InCuAg2 [P4/mmm, No. 123] by HSE03 → calculated energy band gap 0.00 eV
Ti2Au2In3Ga [Fmmm] by r²SCAN+SOC → calculated energy band gap 0.00 eV
Nb3TaTi2 [Cmmm, No. 65], on the lattice of Ti2TaMo3 by TM → calculated energy band gap 0.00 eV
RuZrTe [F-43m, No. 216] by N12 → calculated energy band gap 1.14 eV
Al3InP2Sb2 [Cm, No. 8], +2% biaxial strain in the (001) plane, other dimensions held by RS-DDH → calculated energy band gap 1.49 eV
BTe [P-3m1] by GW (G0W0@HSE06) → calculated energy band gap 2.60 eV
LuK3Br6 [C2/m, No. 12] by RS-DDH → calculated energy band gap 7.10 eV
Ca4Nb2O9 [P63/m] by DSH → calculated energy band gap 7.21 eV
Ba2Zn2GeSn [P-6m2, No. 187] by LDA → calculated energy band gap 0.00 eV
MoW4 [P-1, No. 2] by HSEsol+SOC → calculated energy band gap 0.00 eV
AlInGa4P2Sb4 [Cm] by LDA → calculated energy band gap 0.00 eV
HfTaCu [P4/mmm] by HSE12+SOC → calculated energy band gap 0.00 eV